Computed values

Within HSE06, C substituting for N (site 3 of 8) in GaAl3B4N8 [Cm] (1 in 16) is found to have a calculated largest energy gap near the Fermi level of 3.863 eV and a calculated electronic gap between occupied and empty levels of 0.000 eV.

Ge_C in perovskite Ti3AlC (1 in every 8 substituted) was studied in PBEsol, where its density of states within about 0.4 eV of the Fermi energy equals 0.733 states/eV per atom.

K substituting for Ca in CaRu2P2 [I4/mmm] (1 in 5) was studied in r²SCAN, where its cell parameter a equals 4.044 Å, its unit cell dimension c equals 10.22 Å, its ⟨d_NN⟩ (dopant site, 16-fold coordination) equals 3.252 Å and its relative variation of the volume per atom equals 3.611 %.

Within PBEsol, TaWMo4RuIr [No. 25] is found to have a longitudinal acoustic velocity (polycrystalline average) of 5.686 km/s, a transverse acoustic velocity v_T in polycrystalline form of 2.925 km/s and a Debye temperature from elastic constants of 392.5 K.

Ti3AuN [No. 63] was studied in HSE06, where its density of states within about 0.4 eV of the Fermi energy equals 0.509 states/eV per atom.

Within r²SCAN-L, neutral V_Ag (14-fold site) in BaAg6P2 [No. 123] (36-site supercell) (remark: doubtful) is found to have a density of states within about 0.4 eV of the Fermi energy of 0.274 states/eV per atom.

Within SCAN+rVV10, Al2Ga4Te3S3 [No. 8] is found to have an electron band mass of 0.30 m_0.

The (001) surface plane of Fe6AlSi5 [No. 71] (17.5 Å slab) was studied in PBEsol, where its calculated E_gap equals 0.00 eV.

Neutral V_Se (site 1 of 2) in Hg3Zn3Se2Te4 [No. 8] (36-site supercell) was studied in r²SCAN+rVV10, where its calculated largest energy gap near the Fermi level equals 0.703 eV and its calculated electronic gap between occupied and empty levels equals 0.703 eV.

The (10-10) surface plane of CoSn8 [No. 189] (20.8 Å slab) was studied in vdW-DF3-opt1, where its density of states within about 0.2 eV of the Fermi energy equals 0.551 states/eV per atom.

Within r²SCAN, a neutral Sr-on-La antisite in SrLaPt2P2 [P-3m1] (24-atom cell) is found to have an average displacement of first-nearest-neighbor atoms away from the defect site of 0.016 Å and a largest atomic shift in the host crystal of 0.024 Å.

Within optPBE-vdW, BaCa2MgSn2O8 [P-3] is found to have an electron band mass of 0.40 m_0.

Sc6PtCu5 [No. 65] was studied in rMS-RPBEl (remark: doubtful: it includes the strain energy of another functional's geometry), where its enthalpy of formation equals -0.46 eV atom⁻¹.

Within LDA, Pd6NiIn5 [No. 71] (remark: doubtful: it includes the strain energy of another functional's geometry) is found to have an enthalpy of formation of -0.40 eV atom⁻¹.

The (010) surface plane of Cd2ZnS2Te [No. 8] (4.1 Å slab) was studied in r²SCAN, where its E_vac − E_CBM equals 3.36 eV.

A (11-20) film of NbRuCo (about 8 Å thick, with Al for the outermost Co) was studied in optPBE-vdW, where its vacuum work function equals 4.38 eV.

Within r²SCAN, Cd4MnS4Se [No. 82] is found to have a m_h* (harmonic average over directions) of 0.339 m_0 and a maximum spin magnetic moment on a single atom of 4.369 μB.

The (11-20) surface plane of AgInSeTe [No. 160] (8.9 Å slab) was studied in BEEF-vdW, where its IP equals 5.33 eV.

Within SevenNet-l3i5 (machine-learned potential), Pd3Ni2 [C2/c] is found to have a lowest optical-branch frequency at the BZ center (negative for an imaginary mode) of 55.94 cm^-1.

Within HSE06, Li_Pd in Ti2IrPdCu2Al2 [No. 115] (1 in every 4 substituted) (remark: doubtful: it includes the strain energy of another functional's geometry) is found to have a substitution energy E_sub of 2.31 eV.

Within HSE06, CaMg5AlGa [No. 15] is found to have a calculated E_gap of 0.00 eV.

Within rVV10, a 2D sheet of tetragonal antiperovskite Li2HOCl (1L nanosheet) is found to have an enthalpy of formation of -1.69 eV atom⁻¹.

Cu4In5Sn3 [I-42m] was studied in HSE06, where its density of states within about 0.4 eV of the Fermi energy equals 0.299 states/eV per atom.

Within PBEsol, Sb_S (next to 5 Pb and 1 Sr) in SrPb3S4 [No. 65] (1 in every 16 substituted) (remark: doubtful) is found to have a total spin moment per cell of 0.393 μB and a maximum spin magnetic moment on a single atom of 0.112 μB.